Computed values

## orthorhombic HfSnSeS2 (space group Pnma)
r2SCAN+rVV10 results
net spin moment: 0.00 μB per atom

## TiGe23N32 (space group C2/m)
r2SCANh results
net spin moment: 0.00 μB per atom

## MgCd2O3 (space group Cmc21)
DFT-r2SCAN results
net spin moment: 0.00 μB per atom

## orthorhombic Pd3In2P (space group Cmcm)
DFT-r2SCAN results
net spin moment: 0.00 μB per atom

## TaWFeCoGeSi (space group P1)
DFT-r2SCAN results
net spin moment: 0.00 μB per atom

## KWO3 (space group Cmcm)
DFT-r2SCAN results
net spin moment: 0.00 μB per atom

## LiFeTiO4 (space group Pnma)
r2SCAN+U results
net spin moment: 0.00 μB per atom
measured: LiFeTiO4 (spinel, Fd-3m): saturation moment per atom 0.02 μB (quenched from 1000 °C)

## tetragonal RbGdSi(CN2)4 (space group I-4)
r2SCAN+rVV10 results
remark: the magnetic order is undecided
net spin moment: 0.47 μB per atom

## hexagonal Ti3GeN2 (space group P63/mmc)
DFT-r2SCAN results
net spin moment: 0.00 μB per atom

## NiVO3 (space group Cmcm)
DFT-r2SCAN results
net spin moment: 0.00 μB per atom

## trigonal Ti2SiTe6 (space group P-31m)
r2SCAN+rVV10 results
net spin moment: 0.00 μB per atom

## hexagonal CaNb4O11 (space group P6322)
DFT-r2SCAN results
net spin moment: 0.00 μB per atom

## cubic BaNbF7 (space group Pa-3)
DFT-r2SCAN results
net spin moment: 0.00 μB per atom

## N-wollastonite (YSiO2N) (space group C2/c)
DFT-r2SCAN results
net spin moment: 0.00 μB per atom

## monoclinic K3BiO (space group C2/m)
r2SCAN+rVV10 results
net spin moment: 0.00 μB per atom

## BiRhO3 (space group Pnma)
DFT-HSE06 results
net spin moment: 0.00 μB per atom

## Ba4SrH4(CN2)3 (space group R-3m)
HSEsol results
net spin moment: 0.00 μB per atom

## monoclinic Mg3Sc2GeS4 (space group Cm)
HSEsol results
net spin moment: 0.00 μB per atom

## tetragonal Mg6ScZr5N12 (space group I-4m2)
DFT-r2SCAN results
net spin moment: 0.00 μB per atom

## tetragonal Sr8Hf3Ge5O24 (space group I4/mmm)
DFT-r2SCAN results
net spin moment: 0.00 μB per atom

## hexagonal Ga2AlSe2S2 (space group P63/mmc)
r2SCAN+rVV10 results
net spin moment: 0.00 μB per atom

## monoclinic Al7O9 (space group C2/m)
DFT-r2SCAN results
net spin moment: 0.00 μB per atom

## pyrochlore Gd2Ru2O7
DFT-r2SCAN results
remark: the magnetic order is undecided
net spin moment: 0.00 μB per atom

## cubic CsRb3Sn4I12 (space group Im-3)
r2SCAN+rVV10 results
net spin moment: 0.00 μB per atom